DFT results

Compound & System & Theory & Remark & Free-surface segregation energy from an interstitial site in bulk Cu (negative if bound), solute left where the cleavage finds it [eV] \\
\hline
B at the fcc Cu Σ19(331)[1-10] symmetric tilt grain boundary & one solute atom per 1.11 nm² & r2SCAN meta-GGA & not checked against measurements & -0.70 \\